At the DFT-r2SCAN level, Mn3GeC [I4/mcm] shows a L* value of 77, a CIELAB a* (+ red, − green) of 1, a yellowness (b*) of 7 and a C* of 7.